DFT (r2SCAN) run on rock-salt ScP (Fm-3m), (001) surface, 15.9 Å film finished: density of states within about 0.2 eV of the Fermi energy = 0.085 states/eV per atom
DFT (PBE) run on permingeatite (Cu3SbSe4), (100) facet, thickness t = 8.6 Å finished: density of states within about 0.2 eV of the Fermi energy = 0.710 states/eV per atom
DFT (r2SCAN) run on YNi2Ge2 (I4/mmm) finished: density of states within about 0.2 eV of the Fermi energy = 0.623 states/eV per atom
r2SCAN+D3(BJ) run on In3NAs2 (P3m1) finished: density of states within about 0.2 eV of the Fermi energy = 0.112 states/eV per atom